* aqueous cleavage of the B-O bond of [B(OH)3-OH]⁻ by H2O2 (keeping its O-O bond), dissociative mechanism, 3 additional explicit waters, etchant concentration 1 mol/L: ωB97M-V/SMD//B3LYP-D4 (remark: this method missed its lab check) Gibbs energy of the reactant complex relative to the separated reactants (25 °C) 4.1 kJ/mol, Gibbs energy of the first transition state relative to the separated reactants (B-O breaks and H transfer, 25 °C) 48.4 kJ/mol, Gibbs energy of the intermediate relative to the separated reactants (with the bond broken and nothing in its place, 25 °C) 12.0 kJ/mol, Gibbs energy of the second transition state relative to the separated reactants (B-O forms, 25 °C) 34.6 kJ/mol, Gibbs energy of the product complex relative to the separated reactants (25 °C) -2.4 kJ/mol
* hydrolysis of the In–O bond in the In2O3 cluster model InF2(H2O)-OIn(OH)2(H2O) by H2O in aqueous solution, microsolvated by 3 additional waters, hydrolysis in pure water: PBE0-D3(BJ)/SMD//B3LYP-D4 (remark: this method missed its lab check; includes the metal's uptake of water; the metal may hold too few waters; forms with a further bridge, which can be much lower, were left out) Gibbs energy of the reactant complex relative to the separated reactants (25 °C) -49.2 kJ/mol, Gibbs energy of the transition state relative to the separated reactants (In-O breaks, 25 °C) -5.7 kJ/mol, Gibbs energy of the product complex relative to the separated reactants (25 °C) -29.5 kJ/mol
* Si(OSiH3)(CH3)2–OSiH3 + OH⁻(aq) (Si–O cleavage, low-k SiCOH cluster model), 3 additional explicit water molecules, 1 M etchant, associative mechanism: ωB97M-V/C-PCM//B3LYP-D4 (remark: this method missed its lab check) Gibbs energy of the reactant complex relative to the separated reactants (25 °C) 43.2 kJ/mol, Gibbs energy of the first transition state relative to the separated reactants (Si-O forms, 25 °C) 60.7 kJ/mol, Gibbs energy of the intermediate relative to the separated reactants (adduct, 25 °C) 41.2 kJ/mol, Gibbs energy of the second transition state relative to the separated reactants (Si-O breaks, 25 °C) 51.3 kJ/mol, Gibbs energy of the product complex relative to the separated reactants (25 °C) 1.5 kJ/mol
* Si–Ge bond-breaking reaction of the SiGe model cluster SiH2(GeH3)-GeH3 with HO2⁻ (O–O bond retained) in water, 3 additional explicit water molecules, 1 M etchant, associative mechanism: r²SCAN-D4/SMD//B3LYP-D4 (remark: this method missed its lab check) Gibbs energy of the reactant complex relative to the separated reactants (25 °C) 21.2 kJ/mol, Gibbs energy of the first transition state relative to the separated reactants (Si-O forms, 25 °C) 30.7 kJ/mol, Gibbs energy of the first intermediate relative to the separated reactants (adduct, 25 °C) 13.9 kJ/mol, Gibbs energy of the second intermediate relative to the separated reactants (with the bond broken and a new group on the center, 25 °C) 33.0 kJ/mol, Gibbs energy of the third transition state relative to the separated reactants (H transfer, 25 °C) 28.9 kJ/mol, Gibbs energy of the product complex relative to the separated reactants (25 °C) -39.8 kJ/mol